Computed values

PbGaCa$_{2}$N (space group P2$_{1}$/m) by DFT (r2SCAN) → shear modulus 30 GPa, Young's modulus 76 GPa
Pt$_{4}$Y$_{3}$Si$_{4}$ (space group Immm), (011) slab by DFT (r2SCAN) → work function 3.39 eV
Zr$_{2}$HfUN$_{4}$ (space group R3m), neutral nitrogen vacancy, nitrogen-rich environment by DFT (r2SCAN) → formation energy 3.62 eV
Sc$_{4}$As$_{3}$Te (space group Cmmm) by DFT (r2SCAN) → net magnetic moment 0.00 μB/atom
YC (space group C2/m) by rev-vdW-DF2 → net magnetic moment 0.00 μB/atom
VKO$_{3}$ (space group Pbcm) by DFT (r2SCAN) → density 2.93 g/cm³, energy above competing phases -19 meV/atom, cohesive energy 5.35 eV/atom; vs measured: density 2.9 g/cm³ (orthorhombic, directly measured)
wurtzite-derived Mg$_{2}$PN$_{3}$, (100) slab by DFT (r2SCAN) (remark: about 1.2 eV more on a face of like energy) → semilocal ionisation energy 3.79 eV, semilocal electron affinity -0.51 eV
beta-GaNaO$_{2}$ by r²SCAN+rVV10 → mean electron effective mass 0.37 m_e
SnS$_{2}$ (space group Fd$\bar{3}$m), gallium atom occupying a tin lattice site by the study of a defect (r²SCAN, against HSE06's band edges, with one trapped carrier's self-interaction removed) → defect's formation energy in mid-gap, under the growth that favours it 1.19 eV
Ti3V2Mn3 (space group Immm) by DFT (r2SCAN) (remark: 35% if the elements aren't told apart) → share of the equilibrium shape on its main form of face 25 %
V$_{4}$RaO$_{8}$ (space group C2/m) by r²SCAN+U → bulk modulus 77 GPa
Be$_{4}$MgTe$_{5}$ (space group P3m1) by r²SCAN+rVV10 → bulk modulus 54 GPa